Simulation summary

LDA predicts that Co2B in I4/mcm (+3% biaxial strain in (001), no Poisson relaxation) has a mean distance to the closest neighbouring atom of 2.110 Å, a d_min(Co–first shell) of 2.137 Å and a distance from Co to its farthest first-shell neighbor of 2.650 Å.
PBE gives a sheet of GaTe (+1.5% biaxial strain in its plane) a mean distance to the closest neighbouring atom of 2.600 Å, a separation of the outermost nuclei along the surface normal of 4.971 Å, a d_min(Te–first shell) of 2.721 Å and a distance from Te to its farthest first-shell neighbor of 2.721 Å.
PBEsol predicts that Mg6O5S in P2/m (-2.25% [010] uniaxial strain, lateral dimensions fixed) has a mean distance to the closest neighbouring atom of 2.116 Å, a d_min(Mg–first shell) of 2.057 Å and a distance from Mg to its farthest first-shell neighbor of 2.345 Å.
PBEsol predicts that TaW7 in P2/m (-2.25% [001] uniaxial strain, lateral dimensions fixed) has a mean distance to the closest neighbouring atom of 2.692 Å, a d_min(Ta–first shell) of 2.693 Å and a distance from Ta to its farthest first-shell neighbor of 2.746 Å.
PBE+D3(BJ) gives Bi4Nb2Te5Se in P3m1 (on the lattice of Bi4Sb2Te5Se) a mean distance to the closest neighbouring atom of 3.003 Å and a mean first-shell distance ⟨R⟩ for the Nb site of 2.920 Å.
PBE gives ordered Mg0.5Cd0.5S0.5Se0.5 in P3m1 (-2.4% biaxial strain in (10-10), no Poisson relaxation) a mean distance to the closest neighbouring atom of 2.510 Å, a d_min(Cd–first shell) of 2.527 Å and a distance from Cd to its farthest first-shell neighbor of 2.603 Å.
PBEsol gives half-Heusler TiCoAs in F-43m ([001]–[110] shear strain: +1.5%) a mean distance to the closest neighbouring atom of 2.384 Å, a d_min(Ti–first shell) of 2.383 Å and a distance from Ti to its farthest first-shell neighbor of 2.413 Å.
r2SCAN+D3(BJ) gives InGa3Se4 in Cm (+1.6% biaxial strain in the (100) plane, other dimensions held) a mean distance to the closest neighbouring atom of 2.489 Å, a d_min(Ga–first shell) of 2.455 Å and a distance from Ga to its farthest first-shell neighbor of 2.586 Å.
PBE gives CrFeAlSb in P21 (+2% uniaxial strain along [001], other dimensions held) a mean distance to the closest neighbouring atom of 2.554 Å, a d_min(Cr–first shell) of 2.619 Å and a distance from Cr to its farthest first-shell neighbor of 3.178 Å.
r2SCAN+D3(BJ) predicts that ZrSSe in P2/m (fixed SnSSe cell) has a mean distance to the closest neighbouring atom of 2.609 Å and an average Zr-site bond length (6 nearest neighbors) of 2.631 Å.
PBEsol gives In2AlN3 in Cm (fixed Ga2AlN3 cell) a mean distance to the closest neighbouring atom of 1.866 Å and an average In-site bond length (4 nearest neighbors) of 2.002 Å.
PBE predicts that Cr2MoO9 in Cmmm (fixed W2MoO9 cell) has a mean distance to the closest neighbouring atom of 1.886 Å and an average Cr-site bond length (6 nearest neighbors) of 1.893 Å.
PBEsol gives ordered In0.75Ga0.25N in Pm ([001]–[010] shear strain: +1.5%) a mean distance to the closest neighbouring atom of 2.049 Å, a d_min(N–first shell) of 1.946 Å and a distance from N to its farthest first-shell neighbor of 2.200 Å.
PBE gives Cu2GaAlTe4 in I-4 a mean distance to the closest neighbouring atom of 2.621 Å, an a-axis length of 6.104 Å, a lattice parameter c of 12.15 Å and an average Te-site bond length (4 nearest neighbors) of 2.639 Å.
PBEsol predicts that ordered AlP0.5As0.5 in R3m (+3% biaxial strain in (0001), no Poisson relaxation) has a mean distance to the closest neighbouring atom of 2.431 Å, a d_min(P–first shell) of 2.394 Å and a distance from P to its farthest first-shell neighbor of 2.455 Å.
PBE predicts that NiCoO2 in R-3m (fixed PtCoO2 cell) has a mean distance to the closest neighbouring atom of 1.947 Å and an average Ni-site bond length (2 nearest neighbors) of 1.947 Å.